First-principles data

1. BeZn2O3 (Cmc21): PET-OMat-S (machine-learned potential) excess enthalpy over a mechanical mixture of P63mc BeO and P63mc ZnO 24.85 meV atom⁻¹
2. ordered Cd0.4Hg0.2Zn0.4S (R3m, #160): r2SCAN+D3(BJ)+SOC mean atomic volume 22.7 Å^3/atom